First-principles data

We ran LAK on r2SCAN geometries on an O atom (bonded to 4 In; 3.97 Å from the defect) at an O vacancy holding two H (charge 0; as two H on metals; the missing O was bonded to 2 In and 2 Zn; nearest metals Zn at 2.1 Å, In at 2.3 Å, In at 2.5 Å, In at 3.0 Å and Zn at 3.3 Å) in amorphous In-Zn-O with In:Zn = 2:1 (remark: such values missed their lab check; a learned potential made the glass; includes a lasting rearrangement of the glass) and found that its quadrupole coupling C_Q of ¹⁷O is 1.79 MHz.
When an ordered monolayer of the carboxylic acid C7HF5O2 (R-COOH → RCOO* + ½ H2, R = pentafluorophenyl) on bare Ag(111) substrate (Γ = 2.78 molecules nm⁻², 1/cell) is calculated with rev-vdW-DF2 (remark: this kind of calculation missed its lab check), the monolayer thickness (from the uncoated surface's top atom to the molecules', not counting H) is 6.4 Å.
When a defect pair of a substitutional N impurity at the O site and a substitutional La impurity at the Zr site (N_O–La_Zr) in monoclinic ZrO2 (charge +1, spin 1/2, on the O site with 3 Zr at a mean 2.09 Å, about C1 symmetry, nucleus: Zr with 7 O at 2.04 to 2.31 Å, 3.15 Å from the atom with the most spin) is calculated with PBEsol on HSE06 geometries (remark: the isotropic part lacks core polarization), the axial ⁹¹Zr hyperfine coupling b (A∥ = a + 2b) is -3.30 MHz.
We ran r2SCAN ΔSCF on HSE06 geometries on a Si atom (bonded to 4 O at 1.60 to 1.64 Å; 7.7 Å from the defect's centre; 4.8 Å into the amorphous SiO2 from the other interface) at interstitial H (charge +1; 1.3 Å into the amorphous SiO2 from the interface) in a stack of monoclinic HfO2(001) on amorphous SiO2 (remark: atoms' shifts narrowly missed their lab check; one small model of the interface; the frozen core made Si's shifts 12% too large in test molecules) and found that its core-level Si 2p binding-energy shift (relative to the same atom without the defect) is 0.17 eV.
When an O atom (bonded to H and O; donating an H bond to O) of intact adsorbed H2O2 on bare, unpassivated (-111) surface of the monoclinic polymorph of HfO2 (adsorbed at a surface density of 0.76 × 10¹⁴ per cm²) is calculated with r2SCAN ΔSCF on r2SCAN+rVV10 geometries (remark: its lab check passed, but had no case like this; at best metastable, as a reacted form is lower), the initial-state part of the O 1s shift (relative to the substrate's own line) is 1.48 eV.
When Pt diffusing by the vacancy mechanism in hexagonal Ti2AlC [P6_3/mmc] (replacing aluminum, with an aluminum-site vacancy as its partner) is calculated with RPBE on r2SCAN geometries (remark: not checked against measurements), the solute-vacancy binding energy (positive if they attract) is 0.22 eV.
When a defect pair of the Co interstitial and substitutional Zn (Co_i–Zn_Si) in diamond cubic Si (most stable geometry for each charge state) is calculated with DFT-r2SCAN, the relaxation volume (charge -1, Fermi level at the valence band top) is 2.1 Å³, the relaxation volume (charge -1, Fermi level at the conduction band bottom) is 4.9 Å³, the slope of the formation energy with tensile biaxial strain in the (001) plane (charge -1, Fermi level at the valence band top) is -16 meV/%, the slope of the formation energy with tensile strain under uniaxial stress along [110] (charge -1, Fermi level at the valence band top, minimum over orientations) is -18 meV/% and the slope of the formation energy with tensile strain under uniaxial stress along [110] (charge -1, Fermi level at the valence band top, maximum over orientations) is 3 meV/%.
When an In atom (neighbours O at 2.10, 2.13, 2.14, 2.15 and 2.25 Å; nearest metal In at 3.17 Å; 7.23 Å from the defect) at an O vacancy holding one H (charge 0; as H on metal; the missing O was bonded to 2 In and 1 Ga; nearest metals Ga at 2.0 Å, In at 2.0 Å, In at 2.1 Å, In at 3.7 Å and Ga at 3.7 Å) in amorphous In-Ga-O with In:Ga = 1:1 is calculated with DFT-r2SCAN (remark: not checked against measurements; a learned potential made the glass; it may ionize in a larger cell; this method's Ga and In couplings were 30 to 70% too small in two measured radicals; the isotropic part lacks core polarization; this form is never the stable one in HSE06), the isotropic ¹¹⁵In hyperfine coupling is 122 MHz, the principal ¹¹⁵In hyperfine value (smallest in size) is 121 MHz, the principal ¹¹⁵In hyperfine value (middle in size) is 121 MHz and the principal ¹¹⁵In hyperfine value (largest in size) is 122 MHz.
We ran RPBE on interstitial O diffusion along the (113) twin boundary in C54-type TiSi2 (with a the shortest axis and c the longest) (remark: not checked against measurements) and found that its segregation energy from the same defect in bulk TiSi2 (negative if bound) is -1.97 eV.
When hafnium substituting for zinc near the interface of amorphous HfO2 on amorphous InGaZn4O7 (1.5 Å from interface 1 in a-InGaZn4O7, coordinated by 4 O) is calculated with HISS (remark: one site in one model; shallow levels aren't counted; includes a wider rearrangement of the stack), the stable charge across the gap of amorphous InGaZn4O7 is 2 e.
When the etch step *Ga + *NH2 + HF(g) → *Ga-F + NH3(g) (HF turning NH2 into NH3; once the site has reacted with 1 HF) on GaN(10-10), with one NH2 on each top Ga and one H on each top N (0.99 nm² cell) is calculated with HSE06-D3(BJ)//r2SCAN+rVV10 (remark: not checked against measurements; a barrierless path may exist; a higher saddle may lie on the way; a lower path may exist; the saddle covers only a later part of the step; the saddle may be that of another motion), the activation barrier (from the adsorbed state) is 1.31 eV, the transition-state energy (relative to the separated reactants) is 0.66 eV and the overall barrier (largest rise from any state to a later one, desorption included) is 1.31 eV.
We ran optB88-vdW on rev-vdW-DF2 geometries on an ordered monolayer of the carboxylic acid C12H25NO2 (R-COOH → RCOO* + ½ H2, R = 11-aminoundecyl) on pristine (100) face of TiN (Γ = 3.74 molecules nm⁻², 1/cell) (remark: this kind of calculation missed its lab check; such changes were mostly too negative; noisy by about 0.05 eV) and found that its change in work function on coating is -0.27 eV.